Computed values

The reaction P(SiH3)3(g) → P(SiH3)2* + SiH3* (dissociative adsorption) at the two atoms of one dimer (bare Si and bare Si) on 2×1-reconstructed Si(001), otherwise H-terminated (cell cross-section 2.36 nm² parallel to the surface) was studied in HSE06-D3(BJ)//r2SCAN+rVV10 (remark: not checked against measurements), where its reactant adsorption energy (negative if bound) equals -1.80 eV and its product energy referenced to the separated reactants equals -3.01 eV.
Within rev-vdW-DF2//r2SCAN+rVV10, the reaction O-MoOCl3* + H2O → O-MoCl3(OH)2* (addition across a double bond; following O-H* + MoOCl4 → O-MoOCl3* + HCl; the grafted Mo is bonded to one O of the surface) on α-cristobalite SiO2(101) with 4.9 single silanols per nm² (1.63 nm² cell) (remark: not checked against measurements) is found to have a reactant adsorption energy (negative if bound) of -0.84 eV, a product energy referenced to the separated reactants of 0.15 eV and a product energy referenced to the separated reactants, at the energetically preferred site found of 0.07 eV.